1. Kr in Fm3̄m: PET-OMat-S (machine-learned potential) (remark: doubtful: it includes the strain energy of another functional's geometry) energy relative to the hcp structure 1.07 meV/atom